DFT results

Q: What does r2SCAN+rVV10 give for the neutral F vacancy (VF) in rhombohedral RuGaF₆ (#148) (relative to the pure elements, supercell of 32 atoms)?
A: The formation energy is 4.82 eV.

Task: estimate the rev-vdW-DF2 result for the neutral Lu vacancy (VLu) in monoclinic Li₃LuBr₆ (#5) (relative to the pure elements, supercell of 50 atoms) (remark: doubtful: it includes the strain energy of another functional's geometry).
Answer: formation energy 10.23 eV

Task: estimate the HSE06 hybrid DFT result for the neutral C interstitial (Cᵢ) in orthorhombic Mg₂Ag₃In (#65) (relative to the pure elements, supercell of 36 atoms) (remark: doubtful: it includes the strain energy of another functional's geometry).
Answer: formation energy 3.93 eV

Task: estimate the HSE06 hybrid DFT result for a neutral Ti vacancy (15-fold site) in Ti5CuSb2 (C2/c) (32-atom cell, from the pure elements) (remark: doubtful: it includes the strain energy of another functional's geometry).
Answer: formation energy 2.20 eV

Q: What does optB88-vdW give for neutral In on the Sc site (InSc) (site 1 of 4) in monoclinic Sc₄InAl₂N₇ (#8) (relative to the pure elements, supercell of 42 atoms) (remark: doubtful: it includes the strain energy of another functional's geometry)?
A: The formation energy is 5.04 eV.

Q: What does PET-OMat-S (machine-learned potential) give for the neutral La vacancy (VLa) (14-fold site) in tetragonal La₅Ag₂In (#140) (relative to the pure elements, supercell of 32 atoms)?
A: The formation energy is 1.06 eV.

Task: estimate the r2SCAN meta-GGA result for neutral Hf on the Rh site (HfRh) in tetragonal Hf₂RhNiCu₂Al₂ (#115) (relative to the pure elements, supercell of 32 atoms).
Answer: formation energy 4.03 eV

Task: estimate the GGA-PBEsol result for neutral Mg on the Ba site (MgBa) in tetragonal Ba₂MgAg₇ (#115) (relative to the pure elements, supercell of 30 atoms).
Answer: formation energy 1.47 eV

Task: estimate the PET-OMAD-S (machine-learned potential) result for the neutral Au vacancy (VAu) (next to 3 Au, 3 Ga, 3 In and 1 Sn) in monoclinic Au₃InGaSn (#11) (relative to the pure elements, supercell of 24 atoms).
Answer: formation energy 0.91 eV

Task: estimate the r2SCAN meta-GGA result for the neutral H interstitial (Hᵢ) in monoclinic Cd₃Hg₅Te₈ (#8) (relative to the pure elements, supercell of 32 atoms).
Answer: formation energy 1.40 eV

Q: What does r2SCAN meta-GGA give for the neutral Ag vacancy (VAg) (site 3 of 7) in orthorhombic Ag₁₄SnGe (#38) (relative to the pure elements, supercell of 32 atoms)?
A: The formation energy is 0.69 eV.

Task: estimate the HSE06 hybrid DFT result for the neutral Li vacancy (VLi) (site 2 of 2) in rhombohedral NaLi₂BiBr₆ (#146) (relative to the pure elements, supercell of 40 atoms) (remark: doubtful: it includes the strain energy of another functional's geometry).
Answer: formation energy 4.45 eV